First-principles data

Formula & System & Method & Remark & E_sol per atom at the most stable site, diamond reference [eV] \\
\hline
additional C atom in a-Ru37Ta37N26 & in one cell, at the most stable site, with nearby atoms Ru 2.05, Ru 2.12, Ta 2.13, Ru 2.16, Ta 2.29, Ta 2.29 Å away, without zero-point energy & PBEsol on rescaled r2SCAN geometries & not checked against measurements; a learned potential made the glass & -0.35 \\